{"formula": "*CH3CH(CH3)OH → *CH3C(CH3)OH + *H on Rh(111) predosed with fluorine to 9.9 atoms nm⁻²", "case": "lateral cell area: 1.01 nm²", "xc": "harmonic transition-state theory on RPBE//rev-vdW-DF2", "remark": "the barrier may be too high, as the path starts above the reactants' lowest state; any barrier to entering the layer is left out; only an estimate, as no saddle converged; may be too fast, as any rise to the separated fragments isn't counted", "log₁₀ of the reaction probability per gas-surface collision at 300 °C, without blocking by the layer": -15.2}